Formula; Symmetry; Case; Method; Computed band gap [eV]; expt.
BaTiO3 (barium titanium oxide); P21/m; (001) facet, film thickness 18.9 Å; HSE; 5.21; bulk BaTiO3 (tetragonal, P4mm): band gap = 3.2 eV (approximate)
Rb2PtTe2; Immm; (100) surface, 10.0 Å film; LDA; 0.00; -